1. hydroxylated α-quartz SiO$_{2}$(0001) (9.7 geminal silanols/nm²), etch step (*O)2SiF2 + CH3F(g) → (*O)SiF3 + *OCH3 (CH3F breaking the Si-O back bond), simulation cell of 1.44 nm²: r²SCAN+rVV10 zero-point correction to the activation barrier (from the adsorbed state) -0.05 eV, zero-point correction to the transition-state energy (relative to the separated reactants) -0.01 eV, zero-point correction to the adsorption energy before reaction 0.03 eV, zero-point correction to the reaction energy (from the separated reactants to the product) 0.09 eV
2. Si(100)-(2×1), with one H on each dimer atom, reaction Si-H* + Si2Cl6 → Si-Si(SiCl3)Cl2* + HCl (ligand exchange on a hydrogen-ended surface; SiCl3 = trichlorosilyl), 1.18 nm² cell: r²SCAN+rVV10 zero-point correction to the activation barrier (from the adsorbed state) -0.08 eV, zero-point correction to the transition-state energy (relative to the separated reactants) -0.06 eV, zero-point correction to the adsorption energy before reaction 0.02 eV, zero-point correction to the reaction energy (from the separated reactants to the separated products) -0.04 eV
3. F-terminated Si$_{0.5}$Ge$_{0.5}$(100)-(2×1) surface with one F per dimer atom, etch step F(g) → F (on the site's own Si), with the surface's Ge-Si (the named bond) parted (the first reaction of F• near the Si-Ge dimer bond of (*Ge)2(*GeF)SiF), starting geometry around one Si atom: Si-F bond of 1.59 Å, Si-Ge bonds of 2.38, 2.39 and 2.46 Å, in a cell of 1.22 nm²: r²SCAN+rVV10 (remark: its electronic state is in doubt; one random arrangement of the alloy; the etchant has already bound at the start; the saddle may be that of another motion) zero-point correction to the activation barrier (from the start of the path) -0.03 eV, zero-point correction to the transition-state energy (relative to the separated reactants) 0.02 eV